Computed values

crystal & symmetry & case & functional & remark & result \\
\hline
cubic ordered SrMg$_{0.5}$Zn$_{0.5}$(1 1 0) & Fm-3m & 5.6 Å film & r2SCAN meta-GGA & - & mean NN distance 3.215 Å; slab thickness d between the centres of the outermost atoms 3.079 Å; shortest interatomic contact 3.154 Å \\
hexagonal Hf1 N6 Nb3 Ta2 & P-6m2 & - & DFT-LDA & - & electronic density of states near the Fermi level (within about 0.4 eV) 0.231 states/eV per atom \\
cubic Nb1 W1(1 1 1) & Fd-3m & 7.4 Å film & PBEsol+SOC & - & surface energy per unit area 3.29 J/m² \\
cubic Al2 B1 Rh6 & Fm-3m & substitutional cadmium on the aluminum site, 1 in 8 & GGA-PBEsol & - & substitution energy E$_{sub}$ 1.88 eV \\
tetragonal zirconium germanate(1 0 1) & I4$_1$/a & 8.8 Å film & HSE06 hybrid DFT & - & electron affinity 2.02 eV \\
monoclinic Ga1 O7 Sc1 Si2 & C2 & - & HSE06 hybrid DFT & - & heat of formation -2.91 eV/atom \\
orthorhombic trimanganese carbide & Pnma & - & GGA-PBEsol & - & theoretical energy gap 0.00 eV \\
CdHg2SeTe2 & Cmc21 & (010) surface, 7.8 Å film & GGA-PBEsol & - & electron affinity 4.29 eV \\
AgCuIn2Se4 & I-42m & - & HSE06 hybrid DFT & - & electron effective mass 0.07 m0 \\
MnIr2Co & P4/mmm & - & PBEsol+DMFT & - & largest persistent d-electron local moment in the paramagnet 2.674 μB; max. d-shell μ$_{inst}$ 3.121 μB \\
monoclinic Mo1 S2 Se2 Te2 W2 & Cm & - & DFT-LDA & doubtful: it includes the strain energy of another functional's geometry & mixing enthalpy with respect to Cm W$_2$MoS$_4$Te$_2$ and Cm W$_2$MoSe$_4$Te$_2$ 12.61 meV per atom \\
trigonal germanium & P-3m1 & substitutional iridium impurity, 1 in 36 & r2SCAN+D3(BJ) & doubtful & substitution energy E$_{sub}$ 0.80 eV \\